formula, space group, case, theory, remark, formation energy [eV]
O4TaW, Cm, "neutral V_{W}, relative to the pure elements, supercell of 36 atoms", DFT (r2SCAN), doubtful: it includes the strain energy of another functional's geometry, 3.84
Rh3Zn, I4/mmm, "neutral V_{Zn}, supercell of 32 atoms, under zinc-rich conditions", MACE-MPA-0 (machine-learned potential), -, 2.21
AlMo6Pt, P-4m2, "neutral V_{Pt}, relative to the pure elements, supercell of 32 atoms", DFT-PBEsol, -, 3.65
Sc4PdGa3, P4/mmm, "neutral Sc vacancy (14-fold site), 32-atom cell, from the pure elements", hybrid DFT (HSE06), doubtful: it includes the strain energy of another functional's geometry, 1.95
CuTi6Zn, P4/mmm, "neutral V_{Cu}, relative to the pure elements, supercell of 32 atoms", hybrid DFT (HSE06), doubtful: it includes the strain energy of another functional's geometry, 2.75
CsCu4S3, P4/mmm, "neutral Cs vacancy, 32-atom cell, from the pure elements", hybrid DFT (HSE06), doubtful: it includes the strain energy of another functional's geometry, 2.68
Mo8Pt3W, P2/m, "neutral Pt_{Mo} (site 4 of 5), relative to the pure elements, supercell of 24 atoms", DFT (r2SCAN), -, -0.72
Br2Li5N, Immm, "neutral N_{Br}, relative to the pure elements, supercell of 40 atoms", vdW-DF-C09, doubtful: it includes the strain energy of another functional's geometry, 5.70
Al4AuBa2In3, P-4m2, "neutral V_{Ba}, relative to the pure elements, supercell of 30 atoms", hybrid DFT (HSE06), doubtful: it includes the strain energy of another functional's geometry, 3.45
As2Na2Th, P-3m1, "neutral V_{Na}, relative to the pure elements, supercell of 45 atoms", DFT (r2SCAN), -, 1.94
MgCdZn8Te10, P1, "neutral H interstitial, 40-atom cell, from the pure elements", DFT-PBEsol, doubtful, 1.68
In4NP3, Amm2, "neutral V_{N}, relative to the pure elements, supercell of 32 atoms", PET-OMat-S (machine-learned potential), -, 0.40